First-principles data

Crystal	System	Theory	Remark	Result
amorphous SiO2 with 4.1 OH per nm²	WCl5 adsorbed on a full inhibitor layer of bis(dimethylamino)dimethylsilane (bound by SiMe2(NMe2)2 + H* → SiC4H12N* + C2H7N; 2.1 per nm²), 1.45 nm² cell	transition-state theory on optB88-vdW//r²SCAN+rVV10	not checked against measurements; one patch of a glass that a learned potential made; the slab has a lower form; with estimated vibrations	activation energy of non-dissociative desorption at 400 °C (Arrhenius) 1.01 eV; base-10 logarithm of the rate constant for desorption of the intact molecule in s⁻¹ at 250 °C 7.3; base-10 logarithm of the rate constant for desorption of the intact molecule in s⁻¹ at 400 °C 9.5; base-10 logarithm of the rate constant for desorption of the intact molecule in s⁻¹ at 550 °C 10.9
a-Al2O3 slab with 7.2 surface OH per nm²	H2 adsorbed on a full inhibitor layer of (dimethylamino)trimethylsilane (bound by SiMe3(NMe2) + H* → SiC3H9* + C2H7N; 2.7 per nm²), A = 1.11 nm² per cell	transition-state theory on optB88-vdW//r²SCAN+rVV10	r2SCAN+rVV10 missed its lab check on layers' densities and losses; one patch of a glass that a learned potential made; the slab has a lower form	activation energy of non-dissociative desorption at 250 °C (Arrhenius) 0.07 eV; base-10 logarithm of the rate constant for desorption of the intact molecule in s⁻¹ at 150 °C 11.7; base-10 logarithm of the rate constant for desorption of the intact molecule in s⁻¹ at 250 °C 11.9; base-10 logarithm of the rate constant for desorption of the intact molecule in s⁻¹ at 350 °C 12.0; base-10 logarithm of the rate constant for desorption of the intact molecule in s⁻¹ at 450 °C 12.0
β-Si3N4(0001) with 6.0 OH/nm² and 6.0 NH/nm²	ethanol adsorbed, A = 1.50 nm² per cell	transition-state theory on ωB97M-V//r²SCAN+rVV10	not checked against measurements; the slab has a lower form	activation energy of non-dissociative desorption at 250 °C (Arrhenius) 0.65 eV; base-10 logarithm of the rate constant for desorption of the intact molecule in s⁻¹ at 150 °C 8.9; base-10 logarithm of the rate constant for desorption of the intact molecule in s⁻¹ at 250 °C 10.4; base-10 logarithm of the rate constant for desorption of the intact molecule in s⁻¹ at 350 °C 11.4; base-10 logarithm of the rate constant for desorption of the intact molecule in s⁻¹ at 450 °C 12.1
a-HfO2 slab with 6.7 surface OH per nm²	imidazole adsorbed, A = 1.19 nm² per cell	transition-state theory on optB88-vdW//r²SCAN+rVV10	not checked against measurements; one patch of a glass that a learned potential made	activation energy of non-dissociative desorption at 250 °C (Arrhenius) 1.40 eV; base-10 logarithm of the rate constant for desorption of the intact molecule in s⁻¹ at 150 °C 0.9; base-10 logarithm of the rate constant for desorption of the intact molecule in s⁻¹ at 250 °C 4.1; base-10 logarithm of the rate constant for desorption of the intact molecule in s⁻¹ at 350 °C 6.2; base-10 logarithm of the rate constant for desorption of the intact molecule in s⁻¹ at 450 °C 7.8
TiN(111), with a full layer of O in the places of the next N, and H on one O in three	(dimethylamino)trimethylsilane adsorbed, 0.93 nm² cell	transition-state theory on r²SCAN+rVV10	not checked against measurements	activation energy of non-dissociative desorption at 250 °C (Arrhenius) 1.14 eV; log10 of the desorption prefactor of the molecularly adsorbed species in s⁻¹ at 250 °C 18.3; base-10 logarithm of the rate constant for desorption of the intact molecule in s⁻¹ at 150 °C 4.7; base-10 logarithm of the rate constant for desorption of the intact molecule in s⁻¹ at 250 °C 7.3; base-10 logarithm of the rate constant for desorption of the intact molecule in s⁻¹ at 350 °C 9.1; base-10 logarithm of the rate constant for desorption of the intact molecule in s⁻¹ at 450 °C 10.3
bare W(110)	bis(ethylbenzene)molybdenum adsorbed on a full inhibitor layer of 3-hexyne (bound by hexyne → C6H9* + ½ H2; 3.4 per nm²), 1.48 nm² cell	transition-state theory on rev-vdW-DF2//r²SCAN+rVV10	not checked against measurements; a structure isn't fully relaxed; with estimated vibrations	activation energy of non-dissociative desorption at 250 °C (Arrhenius) 0.64 eV; base-10 logarithm of the rate constant for desorption of the intact molecule in s⁻¹ at 150 °C 10.8; base-10 logarithm of the rate constant for desorption of the intact molecule in s⁻¹ at 250 °C 12.3
Mo(110), with half a layer of O in threefold hollows (2×1)	aniline adsorbed, 1.12 nm² cell	transition-state theory on rev-vdW-DF2//r²SCAN+rVV10	not checked against measurements	activation energy of non-dissociative desorption at 250 °C (Arrhenius) 1.09 eV; base-10 logarithm of the rate constant for desorption of the intact molecule in s⁻¹ at 150 °C 4.9; base-10 logarithm of the rate constant for desorption of the intact molecule in s⁻¹ at 250 °C 7.4; base-10 logarithm of the rate constant for desorption of the intact molecule in s⁻¹ at 350 °C 9.1; base-10 logarithm of the rate constant for desorption of the intact molecule in s⁻¹ at 450 °C 10.2
bare ruthenium(0001)	2,2,6,6-tetramethyl-3,5-heptanedione (enol) adsorbed, A = 1.57 nm² per cell	transition-state theory on r²SCAN+rVV10	-	activation energy of non-dissociative desorption at 250 °C (Arrhenius) 2.54 eV; log10 of the desorption prefactor of the molecularly adsorbed species in s⁻¹ at 250 °C 20.3; base-10 logarithm of the rate constant for desorption of the intact molecule in s⁻¹ at 150 °C -10.0; base-10 logarithm of the rate constant for desorption of the intact molecule in s⁻¹ at 250 °C -4.2; base-10 logarithm of the rate constant for desorption of the intact molecule in s⁻¹ at 350 °C -0.3; base-10 logarithm of the rate constant for desorption of the intact molecule in s⁻¹ at 450 °C 2.5
bare copper(111)	TaCl5 adsorbed on a full inhibitor layer of butanethiol (bound by BuSH → C4H9S* + ½ H2; 6.1 per nm²), less one molecule per cell,, A = 1.48 nm² per cell	transition-state theory on rev-vdW-DF2//r²SCAN+rVV10	not checked against measurements; with estimated vibrations	activation energy of non-dissociative desorption at 400 °C (Arrhenius) 0.49 eV; base-10 logarithm of the rate constant for desorption of the intact molecule in s⁻¹ at 250 °C 11.9; base-10 logarithm of the rate constant for desorption of the intact molecule in s⁻¹ at 400 °C 13.0
a-TiO2 slab with 4.1 surface OH per nm²	HfCl4 adsorbed on a full inhibitor layer of trimethoxy(propyl)silane (bound by Si(nPr)(OMe)3 + H* → SiC5H13O2* + CH4O; 2.0 per nm²), less one molecule per cell,, A = 1.46 nm² per cell	transition-state theory on rev-vdW-DF2//r²SCAN+rVV10	not checked against measurements; one patch of a glass that a learned potential made; with estimated vibrations	activation energy of non-dissociative desorption at 250 °C (Arrhenius) 1.51 eV; base-10 logarithm of the rate constant for desorption of the intact molecule in s⁻¹ at 150 °C -0.2; base-10 logarithm of the rate constant for desorption of the intact molecule in s⁻¹ at 250 °C 3.3; base-10 logarithm of the rate constant for desorption of the intact molecule in s⁻¹ at 350 °C 5.6
bare platinum(111)	3-hexyne adsorbed, A = 1.07 nm² per cell	transition-state theory on optB88-vdW//r²SCAN+rVV10	not checked against measurements; its electronic state is in doubt	activation energy of non-dissociative desorption at 250 °C (Arrhenius) 2.73 eV; base-10 logarithm of the rate constant for desorption of the intact molecule in s⁻¹ at 150 °C -13.7; base-10 logarithm of the rate constant for desorption of the intact molecule in s⁻¹ at 250 °C -7.5; base-10 logarithm of the rate constant for desorption of the intact molecule in s⁻¹ at 350 °C -3.3; base-10 logarithm of the rate constant for desorption of the intact molecule in s⁻¹ at 450 °C -0.2